{"formula": "silver aluminum telluride", "sg": "Pmn2_1, No. 31", "case": "-1.6% biaxial strain parallel to (100)", "xc": "r²SCAN", "lowest zone-center optical phonon frequency (negative if imaginary) [cm^-1]": 20.44}
{"formula": "ordered Zr2BTe0.5Se0.5", "sg": "P-6m2, No. 187", "xc": "GGA-PBEsol", "near-Fermi-level density of states (DOS, window half-width ≈ 0.2 eV) [states/eV per atom]": 0.514, "shear modulus (VRH average) [GPa]": 90.50, "aggregate Young's modulus Y (VRH) [GPa]": 221.8, "elastic stiffness c11 [GPa]": 224.5, "elastic stiffness c12 [GPa]": 78.81, "elastic stiffness c13 [GPa]": 87.82}
{"formula": "Ti4C3Si", "sg": "Pmm2, No. 25", "xc": "MS-PBEl", "volume [Å^3/atom]": 12.5}
{"formula": "Zr2VB4", "sg": "Immm, No. 71", "case": "-2.4% biaxial strain parallel to (001)", "xc": "HSE", "near-Fermi-level density of states (DOS, window half-width ≈ 0.2 eV) [states/eV per atom]": 0.318, "strain energy per atom [meV atom⁻¹]": 14.30, "mean biaxial stress (tension positive) [GPa]": -9.233}
{"formula": "ordered In0.5Ga0.5BN2", "sg": "Amm2, No. 38", "case": "uniaxial ε_[010] = +3.6%, ε⊥ = 0", "xc": "DD-RSH-CAM", "calculated E_gap [eV]": 3.28}
{"formula": "AgHfVO5", "sg": "C2/c, No. 15", "xc": "MACE-MPA-0+D3(BJ) (machine-learned potential)", "remark": "doubtful: it relaxed to a cell whose proportions differ from the given one's by over 8%", "lowest zone-center optical phonon frequency (negative if imaginary) [cm^-1]": -69.77}
{"formula": "chalcostibite copper antimony disulfide", "sg": "Pnma, No. 62", "case": "[010] axis strained uniaxially by -2.4%", "xc": "GGA-PBEsol", "strain energy per atom [meV atom⁻¹]": 3.167, "uniaxial stress (tension positive) [GPa]": -2.130}
{"formula": "Ba2CdH6", "sg": "Fm-3m, No. 225", "xc": "r²SCAN", "remark": "without LO-TO splitting", "highest Γ-point phonon frequency [cm^-1]": 1236}
{"formula": "Ba3Mg2Cu2P4", "sg": "P-3m1", "xc": "TASK", "effective mass of electrons [m0]": 0.72}
{"formula": "ScHf3Ti2", "sg": "P-62m, No. 189", "xc": "MACE-MPA-0 (machine-learned potential)", "volume [Å^3/atom]": 20.7}
{"formula": "ordered Hf0.5Zr0.5GeAs", "sg": "P4mm, No. 99", "xc": "GGA-PBEsol", "shear modulus (VRH average) [GPa]": 75.84, "aggregate Young's modulus Y (VRH) [GPa]": 188.9, "elastic stiffness c11 [GPa]": 225.2, "elastic stiffness c12 [GPa]": 75.45, "elastic stiffness c13 [GPa]": 68.21, "elastic stiffness c33 [GPa]": 238.9}
{"formula": "Li2HgSiS2Se2", "sg": "Fmm2, No. 42", "xc": "r²SCAN", "formation energy [eV atom⁻¹]": -0.92}